{"compound": "cubic ordered AlTe₀.₇₅S₀.₂₅", "space_group": "No. 221", "method": "DFT-PBEsol", "remark": "doubtful: the cell and its end members may not have kept one structure", "alloy formation enthalpy from the Fm3̄m parent compounds AlTe and AlS [meV/atom]": 66.85}